crystal & space group & system & theory & remark & surface energy [J m⁻²] \\
\hline
Ba8La(1 0 0) slab & I4/mmm & 19.0 Å thick film & HSE06 & doubtful: it includes the strain energy of another functional's geometry & 0.4 \\
NpCu2Ge2(1 0 0) slab & I4/mmm & 4.0 Å thick film & LDA & doubtful: it includes the strain energy of another functional's geometry & 1.7 \\
ZnInNO(0 1 0) slab & Pmc21 & 11.6 Å thick film & PET-OMat-S (machine-learned potential) & - & 1.4 \\
TeO3 & R-3c & (10-10) surface, 4.3 Å film & PBEsol & doubtful: the cells may differ in a second way, such as a distortion that only some of them made, so their differences needn't come from the stated change & 0.6 \\
VNbO4 & I41/a & (001) surface, 7.6 Å film & r²SCAN & doubtful: the cells may differ in a second way, such as a distortion that only some of them made, so their differences needn't come from the stated change & 0.7 \\
Mg2Zn3S5(1 0 0) slab & I-4m2 & 5.8 Å thick film & HISS & doubtful: it includes the strain energy of another functional's geometry & 0.6 \\
CdHgZnS3 & P21 & (100) surface, 18.1 Å film & Stillinger-Weber (force field) & - & 0.8 \\
Fe2CoNi3(11-20) slab & P-3m1 & 6.2 Å thick film & MEAM (force field) & - & 2.1 \\
Ag3Cu2Al3(11-20) slab & R3m & 5.7 Å thick film & EAM (force field) & - & 1.2 \\
SrZrPt2(1 1 0) slab & P4/mmm & 12.0 Å thick film & r2SCAN+SOC & doubtful: it includes the strain energy of another functional's geometry & 0.9 \\
Ti3Ir2Ge3(10-10) slab & P-62m & 12.2 Å thick film & LDA & doubtful: it includes the strain energy of another functional's geometry & 2.3 \\
Cu3Ge & P63/mmc & (10-10) surface, 13.6 Å film & r²SCAN & - & 1.1 \\
AlB2P2As(1 0 0) slab & I-4m2 & 6.9 Å thick film & PET-OMAD-S+D3(BJ) (machine-learned potential) & - & 1.6 \\
VRh & P2/m & (001) surface, 6.5 Å film & r²SCAN & - & 2.6 \\
B1 CrN(0 0 1) slab & - & 6.1 Å thick film & PET-OMat-S (machine-learned potential) & not the ground state & 0.8 \\
double perovskite MgLa2ZrO6(0 1 0) slab & - & 5.8 Å thick film & r²SCAN & - & 1.2 \\
MgYbGa4(11-20) slab & P-6m2 & 8.7 Å thick film & PBEsol & - & 1.1 \\
Pt5Al & C2/m & (100) surface, 17.2 Å film & PET-OMAD-S (machine-learned potential) & - & 1.7 \\
IrCo2NiGa4(11-20) slab & R-3m & 8.2 Å thick film & HISS & doubtful: it includes the strain energy of another functional's geometry & 1.3 \\
InI2(0 0 1) slab & Pnna & 16.6 Å thick film & r²SCAN & - & 0.0 \\
Li2O(1 1 0) slab & Fm-3m & 8.1 Å thick film & PBEsol+D3(BJ) & doubtful: it includes the strain energy of another functional's geometry & 1.6 \\
Co2Cu5(1 0 0) slab & Immm & 3.7 Å thick film & MS0 & doubtful: it includes the strain energy of another functional's geometry & 2.0 \\
Ni3Si & I4/mmm & (100) surface, 5.2 Å film & LDA & doubtful: it includes the strain energy of another functional's geometry & 2.9 \\
MgIn2(10-10) slab & P-62m & 9.7 Å thick film & PET-OMAD-S (machine-learned potential) & - & 0.6 \\
ScIn2GaN4(0 1 0) slab & C2/m & 4.8 Å thick film & r²SCAN & - & 2.3 \\
Mg3S2Se & Cc & (010) surface, 12.2 Å film & PET-MAD-S 1.6+D3(BJ) (machine-learned potential) & - & 0.7 \\
MnAl & Pm-3m & (110) surface, 14.4 Å film & MACE-MPA-0 (machine-learned potential) & - & 1.7 \\
TlSe-type TlS(1 0 0) slab & - & 11.5 Å thick film & LDA & doubtful: it includes the strain energy of another functional's geometry & 0.3 \\
WRh(1 0 0) slab & Pmma & 11.0 Å thick film & LDA & doubtful: it includes the strain energy of another functional's geometry & 3.0 \\
Zr5TaZn4 & P4/mmm & (110) surface, 7.1 Å film & HSE06 & doubtful: it includes the strain energy of another functional's geometry & 1.9 \\
orthorhombic LaTiO3(1 0 0) slab & - & 5.6 Å thick film & HSE06 & doubtful: it includes the strain energy of another functional's geometry & 1.0 \\
Heusler TiPd2In(1 1 0) slab & - & 6.7 Å thick film & MS-B86bl & doubtful: it includes the strain energy of another functional's geometry & 1.4 \\